First-principles data

| formula | system | theory | remark | areal density of contacts from the film's Zr to the electrode's Ti [per nm²] | shortest length of contacts from the film's Zr to the electrode's Ti [Å] | mean length of contacts from the film's Zr to the electrode's Ti [Å] |
|---|---|---|---|---|---|---|
| TiN/o-Hf₀.₅Zr₀.₅O₂/TiN stack in short circuit ((001)-oriented Pca2_1 film, Ti-terminated (111) electrodes) | 8 cation planes thick, ordered alloy, rock-salt TiN strained to fit the film, abrupt single-domain model, polarization counted from cubic fluorite, with Sc in place of all the outermost cations and 1/2 O removed for each outermost cation at its top interface, polarized away from the top interface, at the interface that the polarization points toward | r2SCAN+rVV10 | not checked against measurements; the film became distorted at an interface; the film reconstructed here | 13.9 | 2.90 | 3.39 |